Computed values

With r²SCAN, we obtain for a suspended (10-10)-oriented film, 3 nm in thickness, of Pd2Al3 (space group P-3m1) (25 atomic layers, Al-terminated on both sides, T = 300 K, transport along [1-210], projected onto atomic spheres) a proportion of the total ballistic conductance G_bal in atomic plane 13 from the top (a plane of aluminum) of 0.9 %. With r²SCAN, we obtain for a pair of substitutional Al and P atoms on the Ru sublattice of Ru (space group P63/mmc) (96-site supercell, pair separation 5.00 Å, ideal site separation 5.06 Å, 1 common host neighbor) a d_min(P-Ru) of 2.55 Å and a displacement of P from the ideal lattice site of 0.05 Å. Calculations on a suspended (110)-oriented film, 0.21 nm in thickness, of OsSi (space group Pm-3m) (1-atomic-layer slab, [1-10] transport direction, 300 K) with PBEsol on rescaled r2SCAN geometries (remark: not checked against measurements) yield a ballistic electrical conductance per unit transverse length of 4.13 G₀/nm, an area-specific ballistic conductance G_bal/A of 1.54 ×10¹⁵ S/m², a (G_bal/A)/(G_bal/A)_bulk of 3.28, a conductivity relative to bulk at the same constant relaxation time of 2.87 and a majority-spin fraction of the ballistic conductance of 47 %. Calculations on a surface Hf atom (bonded to 5 O, and to O of the adsorbate; 1.5 Å below the adsorbate-free surface's top heavy atom) beside intact adsorbed HCHO on hydroxylated monoclinic HfO2(-111), with 2.3 terminal OH and 2.3 bridging OH per nm² (coverage 0.76 per nm²) with PBEsol ΔSCF on r2SCAN+rVV10 geometries (remark: its lab check passed, but had no case like this; a bond of the surface opens; less sure for a transition metal in a compound) yield a binding energy offset of the hafnium 4f7/2 photoemission peak from the substrate's own peak of -0.11 eV. Calculations on the reaction AsH2C(CH3)3(g) → AsHC(CH3)3* + H* (dissociative adsorption; AsHC(CH3)3 goes to the Ge rest atom and H to the Ge adatom) at an adatom and the nearest rest atom (bare Ge and bare Ge) on clean Ge(111)-(2×2) with adatoms (1.66 nm² supercell) with transition-state theory on HSE06-D3(BJ)//r2SCAN+rVV10 (remark: r2SCAN+rVV10 missed its lab check on barriers) yield a log₁₀ of the first-order rate constant for reaction from the adsorbed state, in s⁻¹, at 300 °C of 11.1, a log₁₀ of the first-order rate constant for reaction from the adsorbed state, in s⁻¹, at 400 °C of 11.3 and a log₁₀ of the first-order rate constant for reaction from the adsorbed state, in s⁻¹, at 500 °C of 11.4. Calculations on the O_N-Li_Al complex in AlN (charge 0, spin 1/2, about Cs symmetry, nucleus: N with 4 Al at 1.88 to 1.89 Å, 2.9 Å from the atom with the most spin) with DD-PBE0 on HSE06 geometries yield an isotropic part of the nitrogen-14 hyperfine tensor of 3.12 MHz, a ¹⁴N anisotropic hyperfine constant b (A∥ = a + 2b) of 2.48 MHz, a ¹⁴N nuclear quadrupole coupling constant of 0.20 MHz and a net spin within the atom's Voronoi cell of 0.043 electrons. With ωB97M-V//ωB97X-D3(BJ), we obtain for the gas-phase dissociative electron attachment e⁻ + LaCl3(PMe3) → LaCl2(PMe3)⁻ + Cl (remark: not checked against measurements; a ground state's spin is unsure) a thermodynamic threshold energy at 0 K of 5.08 eV. With ωB97M-V//ωB97X-D3(BJ), we obtain for the gas-phase dissociation GaCl2(hfac) → GaCl2 + hfac (hfac: hexafluoroacetylacetonato) (remark: not checked against measurements) a bond strength (BDE, 0 K) of 4.37 eV. With RPBE on r2SCAN geometries, we obtain for the recoil ejection of AlCl2 from the surface of Cl/Al(100) at a coverage of 6.3 atoms/nm² (surface-normal impulse toward the vacuum on all of AlCl2, linked to the slab by 2 Al–Cl bonds, its Al located 1.81 Å below the uppermost atom, 1.27 nm² cell at 0 K) (remark: the same calculation in r2SCAN missed its lab check on differences between elements' cohesive energies) a frozen-fragment dissociation energy for loss of neutral AlCl2 of 2.41 eV. With RPBE, we obtain for F diffusion along a Σ9 symmetric tilt grain boundary in bcc W with (221) boundary plane and [1-10] tilt axis (remark: the same calculation in r2SCAN missed its lab check; may depend on the cell's width) an Em(F_W–V_W) along [1-10] of 1.26 eV, an Em(F_W–V_W) along [11-4] of 1.99 eV, a F interstitial migration barrier along [1-10] of 1.40 eV and a F interstitial migration barrier along [11-4] of 1.55 eV. With r2SCAN ΔSCF on r2SCAN+rVV10 geometries, we obtain for an Al atom (in C4H10AlO; bonded to O and C, and to 2 O of the surface) of the adsorbed product of the step O-H* + AlMe2(OiPr) → O-AlMe(OiPr)* + CH4 on a-SiO2 with OH coverage of 4.1 nm⁻² (surface concentration Γ = 0.69 nm⁻²) (remark: its lab check passed, but had no case like this; one small patch, and a learned potential made the glass; the surface is metastable, as it has a lower form; its calibration, in a metal, may not carry over; the product may have lower forms) an Al 2p3/2 BE (vs. E_vac of the adsorbate-free surface, one-point calibration to experiment) of 79.62 eV. Calculations on an O atom (bonded to 3 Ga; 3.12 Å from the defect) at an O vacancy (charge 0; the missing O was bonded to 1 In and 2 Ga; nearest metals Ga at 1.5 Å, In at 1.6 Å, Ga at 2.6 Å, Ga at 3.3 Å and In at 3.4 Å) in a-InGaO (In:Ga = 1:1) with r²SCAN (remark: not checked against measurements; a learned potential made the glass; with the core hole its sign may differ) yield an initial-state O 1s binding energy relative to the average for oxygen in the defect-free film of 0.05 eV and an initial-state contribution to the O 1s binding energy shift, referenced to the same atom with no defect present of 0.03 eV. Calculations on hexagonal MoSe2 (2H, P63/mmc) with 6.25% O occupancy of the Se site (2.0×10²¹ O atoms/cm³) (periodically doped bulk layered solid, neutral dopants, cell held at the pristine r2SCAN+rVV10 size and shape, no spin-orbit interaction) with HSE06 on r2SCAN+rVV10 geometries (remark: not checked against measurements; other states lie between the host-like edges) yield a theoretical doped-supercell band gap (filled to empty bands, sampled k-points) of 1.002 eV. Calculations on interstitial H next to interstitial H in zinc-blende ZnS (space group F-43m) (charge 0, D2d symmetry, local vibrational mode: the 2nd highest of 4, mainly a rattling of the whole H2 molecule, 2-fold degenerate) with r²SCAN yield a vibrational frequency in the harmonic approximation of 765 cm^-1, a harmonic frequency calculated in the 64-atom host supercell with one k-point of 766 cm^-1 and a harmonic vibrational frequency of the doubly deuterated defect (both H → D) of 548 cm^-1. With binary-encounter-Bethe (BEB) theory on G0W0 levels//ωB97X-D3(BJ), we obtain for gaseous HNCO (name: isocyanic acid) (remark: not checked against measurements) a total ionisation cross section σ_ion for 12 eV electrons of 0.0140 Å², a total ionisation cross section σ_ion for 15 eV electrons of 0.358 Å², a total ionisation cross section σ_ion for 20 eV electrons of 1.19 Å², a total ionisation cross section σ_ion for 30 eV electrons of 2.77 Å², a total ionisation cross section σ_ion for 50 eV electrons of 4.36 Å² and a total ionisation cross section σ_ion for 70 eV electrons of 4.90 Å². Calculations on a free-standing 0.44 nm diameter [10-10] nanowire of Pt2Al3 (space group P-3m1) (7 atoms per repeat, as Al4Pt3, 300 K, current along the wire) with PBEsol + non-self-consistent spin-orbit coupling on rescaled r2SCAN geometries (remark: not checked against measurements; partly reconstructed from the ideal cut) yield a ballistic quantum conductance at ΔEF = -0.2 eV of 0.990 G₀, a ballistic quantum conductance at ΔEF = -0.1 eV of 0.709 G₀, a ballistic quantum conductance at ΔEF = +0.1 eV of 0.491 G₀ and a ballistic quantum conductance at ΔEF = +0.2 eV of 0.982 G₀.